DFT results

Crystal & Symmetry & Method & Remark & Energy of formation [eV/atom] \\
\hline
NaGdTe$_2$ & Fd$\bar{3}$m & PBE+U & - & -1.5 \\
Ti$_3$V$_3$Tl$_2$C$_2$ & P$\bar{4}$m2 & PET-OMat-S (machine-learned potential) & - & -0.3 \\
Cu6InSn & P4/mmm & PBE & - & 0.0 \\
CoAgCu4 & Cm & PET-OMat-S (machine-learned potential) & - & 0.2 \\
Ga$_5$AlNSb$_5$ & Cm & SevenNet-0 (machine-learned potential) & - & 0.0 \\
Sc$_2$Ge$_2$Te$_5$ & P$\bar{3}$m1 & LDA & doubtful: it includes the strain energy of another functional's geometry & -0.7 \\
OsPb & P2$_1$3 & r2SCAN & - & 1.1 \\
ordered InP$_{0.5}$As$_{0.5}$ & Pmn2$_1$ & r²SCAN+rVV10 & - & -0.3 \\
YZrTaV & Pmm2 & PBEsol & - & 0.5 \\
ScGe2SbS5 & P3m1 & r2SCAN & doubtful: it includes the strain energy of another functional's geometry & -0.7 \\
TiPtNi$_2$Si$_8$ & Cmmm & r2SCAN & doubtful: it includes the strain energy of another functional's geometry & -0.3 \\
CoAgAl$_2$ & P4/mmm & WC & - & -0.3 \\
Ge$_2$Ga$_2$Te$_5$ & P$\bar{3}$m1 & SevenNet-l3i5 (machine-learned potential) & doubtful: it includes the strain energy of another functional's geometry & -0.1 \\
CaZnTe$_2$ & R$\bar{3}$m & PBE & - & -0.8 \\
CsCdAs$_3$O$_6$ & R3 & MACE-MPA-0 (machine-learned potential) & - & -1.4 \\
TaWS$_2$Se$_2$ & P3m1 & PBE+D3(BJ) & - & -0.9 \\